amorphous HfO2 with 6.7 OH/nm², trichloro(cyclopentadienyl)hafnium adsorbed on a full inhibitor layer of acetic acid (bound by AcOH + OH* → C2H3O2* + H2O; 6.7 per nm²), A = 1.19 nm² per cell
functional: r2SCAN+rVV10
remark: not checked against measurements; one patch of a glass that a learned potential made
molecular adsorption energy (negative if bound): -1.13 eV

bare TiN(100), RuO4 adsorbed on a full inhibitor layer of benzaldehyde (bound by benzaldehyde → benzaldehyde*; 2.2 per nm²), 1.78 nm² cell
functional: optB88-vdW//r2SCAN+rVV10
remark: not checked against measurements; its electronic state is in doubt
molecular adsorption energy (negative if bound): -5.79 eV